First-principles data

Q: What does PBEsol give for NaAgZn₄Sc₂O₈ (R-3m)?
A: The ΔH_f is -2.04 eV per atom.

Task: estimate the r2SCAN+rVV10 result for CaSc4Se4I2 (P-3m1).
Answer: ΔH_f -1.80 eV per atom